Computed values

When Ca4Mg3FeSi8O24 (P1, #1) is calculated with r²SCAN+U shifted to the HSE06 gap, the n∞ is 1.70, the ε∞ is 2.87, the n(589 nm) is 1.71, the long-wavelength birefringence is 0.031, the Δn(589 nm) is 0.032 and the Abbe number is 64.

When Na3CeY3Se8 (R-3m) is calculated with r²SCAN+rVV10 shifted to the HSE06 gap, the n∞ is 2.38, the ε∞ is 5.66, the n(589 nm) is 2.62, the long-wavelength birefringence is 0.196, the Δn(589 nm) is 0.317 and the direct absorption onset at α = 1 μm⁻¹ is 2.36 eV.

We ran r²SCAN+rVV10 shifted to the HSE06 gap on C10H14CoN4O8 (P-1, #2) and found that its n∞ is 1.71, its ε∞ is 2.91, its n(589 nm) is 1.75, its long-wavelength birefringence is 0.370, its Δn(589 nm) is 0.427 and its Abbe number is 19.

We ran r²SCAN shifted to the HSE06 gap on Eu3P6O6N8 (P-3) and found that its n∞ is 1.88, its ε∞ is 3.53, its n(589 nm) is 1.91, its long-wavelength birefringence is 0.018, its Δn(589 nm) is 0.021 and its Abbe number is 41.